First-principles data

Compound & Symmetry & System & Theory & Lattice constant a [Å] & Unit cell dimension b [Å] & Unit-cell parameter c [Å] & D$_{calc}$ [g/cc] & Average distance from each atom to its closest neighbor [Å] & Minimum first-shell distance around Y [Å] \\
\hline
YAlTaNbO$_{8}$ & P2 & uniaxially strained by -1% along [010] & PBE & 4.846 & 5.673 & 5.112 & 6.119 & 1.941 & 2.169 \\